DFT results

Crystal; Space group; Functional; Remark; Result
SrScGa2; No. 38; DFT-PBEsol; -; "polycrystalline Poisson's ratio ν (Hill average) 0.244; aggregate compressional wave velocity VP 3.997 km/s; transverse acoustic velocity vT in polycrystalline form 2.325 km/s; elastic Debye temperature θD 266.0 K"
Na2LiVS2Se2; No. 3; DFT-PBEsol; doubtful: two programs disagree under PBEsol; "polycrystalline Poisson's ratio ν (Hill average) 0.334; transverse acoustic velocity vT in polycrystalline form 1.348 km/s; elastic Debye temperature θD 136.8 K"
LaYPdZn; No. 38; DFT-PBEsol; -; "polycrystalline Poisson's ratio ν (Hill average) 0.386; aggregate compressional wave velocity VP 3.546 km/s; transverse acoustic velocity vT in polycrystalline form 1.527 km/s; elastic Debye temperature θD 178.7 K"
CrAl4; Im-3m; DFT-HSE06; -; "polycrystalline Poisson's ratio ν (Hill average) 0.202; aggregate compressional wave velocity VP 8.139 km/s; transverse acoustic velocity vT in polycrystalline form 4.975 km/s; elastic Debye temperature θD 625.8 K"
W3Pd; No. 223; DFT-PBEsol; -; "polycrystalline Poisson's ratio ν (Hill average) 0.344; aggregate compressional wave velocity VP 4.966 km/s; transverse acoustic velocity vT in polycrystalline form 2.421 km/s; elastic Debye temperature θD 325.7 K"
WNbSiN; No. 25; DFT-PBEsol; -; "polycrystalline Poisson's ratio ν (Hill average) 0.333; aggregate compressional wave velocity VP 6.097 km/s; transverse acoustic velocity vT in polycrystalline form 3.049 km/s; elastic Debye temperature θD 432.7 K"
Fr2MoAgCl6; Fm-3m; optPBE-vdW; -; "polycrystalline Poisson's ratio ν (Hill average) 0.333; aggregate compressional wave velocity VP 2.977 km/s; transverse acoustic velocity vT in polycrystalline form 1.491 km/s; elastic Debye temperature θD 161.7 K"
LaYPtPd; Amm2; DFT-PBEsol; -; "polycrystalline Poisson's ratio ν (Hill average) 0.359; aggregate compressional wave velocity VP 3.688 km/s; transverse acoustic velocity vT in polycrystalline form 1.730 km/s; elastic Debye temperature θD 204.1 K"
Ni6BSn2; No. 225; DFT-PBEsol; -; "polycrystalline Poisson's ratio ν (Hill average) 0.377; aggregate compressional wave velocity VP 5.240 km/s; transverse acoustic velocity vT in polycrystalline form 2.332 km/s; elastic Debye temperature θD 343.7 K"
ScCu4Zn; No. 216; DFT-HSE06; -; "polycrystalline Poisson's ratio ν (Hill average) 0.307; aggregate compressional wave velocity VP 4.943 km/s; transverse acoustic velocity vT in polycrystalline form 2.610 km/s; elastic Debye temperature θD 360.3 K"
AuSnSb; No. 216; DFT-PBEsol; -; "polycrystalline Poisson's ratio ν (Hill average) 0.430; aggregate compressional wave velocity VP 3.154 km/s; transverse acoustic velocity vT in polycrystalline form 1.103 km/s; elastic Debye temperature θD 127.1 K"
MgTiF6; Fm-3m; DFT-PBEsol; -; "polycrystalline Poisson's ratio ν (Hill average) 0.284; aggregate compressional wave velocity VP 7.172 km/s; transverse acoustic velocity vT in polycrystalline form 3.938 km/s; elastic Debye temperature θD 539.3 K"
Sr2LuAsO6; Fm-3m; DFT-PBEsol; -; "polycrystalline Poisson's ratio ν (Hill average) 0.263; aggregate compressional wave velocity VP 6.428 km/s; transverse acoustic velocity vT in polycrystalline form 3.646 km/s; elastic Debye temperature θD 517.9 K"
La2PdGa; No. 38; DFT-PBEsol; -; "polycrystalline Poisson's ratio ν (Hill average) 0.432; aggregate compressional wave velocity VP 3.161 km/s"
Ta3Pt; Pm-3n; DFT-PBEsol; -; "polycrystalline Poisson's ratio ν (Hill average) 0.313; aggregate compressional wave velocity VP 4.602 km/s; transverse acoustic velocity vT in polycrystalline form 2.400 km/s; elastic Debye temperature θD 311.3 K"
cubic Laves phase ZrCr2; -; DFT-r2SCAN; -; "polycrystalline Poisson's ratio ν (Hill average) 0.377; aggregate compressional wave velocity VP 5.989 km/s; transverse acoustic velocity vT in polycrystalline form 2.658 km/s; elastic Debye temperature θD 363.1 K"
LaGdGa2Al6; No. 38; DFT-HSE06; -; "polycrystalline Poisson's ratio ν (Hill average) 0.352; aggregate compressional wave velocity VP 4.738 km/s; transverse acoustic velocity vT in polycrystalline form 2.266 km/s; elastic Debye temperature θD 278.6 K"
NbOsAs; F-43m; DFT-PBEsol; -; "polycrystalline Poisson's ratio ν (Hill average) 0.344; aggregate compressional wave velocity VP 5.248 km/s; transverse acoustic velocity vT in polycrystalline form 2.556 km/s; elastic Debye temperature θD 328.6 K"
CaLa2Se4; No. 227; DFT-PBEsol; -; "polycrystalline Poisson's ratio ν (Hill average) 0.402; aggregate compressional wave velocity VP 3.596 km/s; transverse acoustic velocity vT in polycrystalline form 1.457 km/s; elastic Debye temperature θD 152.7 K"
TaNbCN; No. 44; DFT-PBEsol; -; "polycrystalline Poisson's ratio ν (Hill average) 0.229; aggregate compressional wave velocity VP 7.295 km/s; transverse acoustic velocity vT in polycrystalline form 4.326 km/s; elastic Debye temperature θD 642.8 K"
NbW2Mo; No. 216; HISS; -; "polycrystalline Poisson's ratio ν (Hill average) 0.311; aggregate compressional wave velocity VP 5.671 km/s; transverse acoustic velocity vT in polycrystalline form 2.969 km/s; elastic Debye temperature θD 392.1 K"
RhCu3; Pmmm; DFT-PBEsol; -; "polycrystalline Poisson's ratio ν (Hill average) 0.364; aggregate compressional wave velocity VP 5.153 km/s; transverse acoustic velocity vT in polycrystalline form 2.379 km/s; elastic Debye temperature θD 348.6 K"
KTaF6; Fm-3m; DFT-PBEsol; -; polycrystalline Poisson's ratio ν (Hill average) 0.343
TiCuZnIn; No. 216; DFT-HSE06; -; "polycrystalline Poisson's ratio ν (Hill average) 0.351; aggregate compressional wave velocity VP 4.559 km/s; transverse acoustic velocity vT in polycrystalline form 2.184 km/s; elastic Debye temperature θD 290.8 K"